Computed values

| compound | system | functional | mixing energy relative to isostructural TaWS4 and TaWTe4 sheets [meV atom⁻¹] |
|---|---|---|---|
| TaWTe3S | 2D sheet | MACE-MPA-0 (machine-learned potential) | 39.40 |